Calculated properties

According to PBEsol, the (11-20) surface of AlInCO [P3m1] (3.5 Å film) has a mean distance to the closest neighbouring atom of 1.887 angstrom, a separation of the film's two opposite outermost atomic planes of 2.550 angstrom and a closest atom–atom distance of 1.777 angstrom.
At the PBE level, substitutional Si on the Ga site (next to 3 As and 1 Sb) in ordered GaAs<sub>0.5</sub>Sb<sub>0.5</sub> [R3m, no. 160] (25% Si-doped) (remark: doubtful) shows a DOS near E<sub>F</sub> (about ±0.4 eV) of 0.163 states/eV per atom.